NbN (niobium mononitride) (space group I4$_1$md) by hybrid DFT (HSE06) -> computed band gap E$_g$ 0.8 eV; vs expt.: NbN (δ, cubic, Fm-3m): band gap = 0 eV (a metal, no gap)
TaNbSb$_2$ (space group Imm2) by PET-MAD-S 1.6+D3(BJ) (machine-learned potential) -> heat of formation -0.1 eV/atom
BaMg$_2$P$_2$ (space group P$\bar{3}$m1), ε$_{biax}$ = +1.5% in the (0001) plane by PET-OMat-S+D3(BJ) (machine-learned potential) -> strain energy 3.910 meV/atom, half-trace of the in-plane stress tensor (compression negative) 1.654 GPa
ZrCd$_2$ (space group I4/mmm) by DFT (PBEsol) -> volume 20 Å3/atom
Lu$_2$LaAlO$_6$ (space group I4/m) by PBE+rVV10L (remark: doubtful: it includes the strain energy of another functional's geometry) -> heat of formation -3.0 eV/atom
Ni4SiGe3 (space group Pmn21), +1% uniaxial strain along [001] by vdW-DF-cx -> electronic density of states near the Fermi level (within about 0.4 eV) 0.293 states/eV per atom
Ag1 Cl6 In1 K2 (space group Fm-3m) by DFT (PBE) -> Poisson's ratio ν$_H$ in the Hill approximation 0.387, polycrystalline P-wave velocity 3.472 km s⁻¹
GaAl$_2$N$_3$ (space group Cm), Cm configuration, 39% heteroatomic pairs by PBE+D3 (remark: doubtful: it includes the strain energy of another functional's geometry) -> heat of formation -1.1 eV/atom
KLiCoO$_2$ (space group C2/m) by PBE+U -> largest local magnetic moment (spin contribution) 2.580 Bohr magnetons
TaNb2P3 (space group C2/m) by PET-OMat-S (machine-learned potential) -> volume 16 Å3/atom
Ag2CO3 (space group P21/m) by DFT (PBEsol) -> computed direct band gap 1.143 eV
Cd$_2$MnTe$_3$ (space group Cm), uniaxial strain ε = +3% along [010] by DFT (LDA) -> electron effective mass 0.12 m₀
Ga$_2$TeSe, 2D sheet by HSE06@PBE (remark: doubtful) -> ionisation energy 5.5 eV
CSi7 (space group Pm) by DFT (PBE) -> volume 18 Å3/atom
WNbSi$_4$ (space group P4/mmm) by r2SCAN+rVV10 -> volume 14 Å3/atom
GaAlAs2 (space group P-4m2), on the lattice of GaAlP2 by DFT (PBE) -> ε$_s$ 12